Formula  Symmetry  System  Theory  Remark  Defect formation energy [eV]
tetragonal Nb₃Mo₉Al₄  P4̄m2, No. 115  neutral molybdenum on the aluminum site (Mo_Al) (next to 10 Mo and 2 Nb), 32 atoms per supercell, pure elements as reference  DFT (PBEsol)  -  1.27
tetragonal Sc₈InS₄  I4/m, No. 87  neutral missing scandium atom (v_Sc) (site 1 of 2), 26 atoms per supercell, pure elements as reference  MACE-MPA-0 (machine-learned potential)  -  1.43
tetragonal Mo₂CrPtN  P4/mmm, No. 123  neutral missing chromium atom (v_Cr), 30 atoms per supercell, pure elements as reference  SOGGA11  doubtful: it includes the strain energy of another functional's geometry  1.54
trigonal Rh₂Ga₂Ge  P3̄m1, No. 164  neutral missing germanium atom (v_Ge), 30 atoms per supercell, pure elements as reference  r2SCAN meta-GGA  -  1.75